Task: estimate the r2SCAN+D3(BJ) result for C7H5NS5 [#2] (-1.5% strain along [100], no Poisson relaxation).
Answer: mean distance to the closest neighbouring atom 1.340 Å, smallest first-neighbour distance of sulfur 1.351 Å and maximum distance from S to its first-shell neighbors 1.698 Å

Task: estimate the r²SCAN result for Zr2NiGeSi [#12] (+2.4% (001) biaxial strain, out-of-plane dimension fixed).
Answer: mean distance to the closest neighbouring atom 2.533 Å, smallest first-neighbour distance of nickel 2.314 Å and maximum distance from Ni to its first-shell neighbors 2.484 Å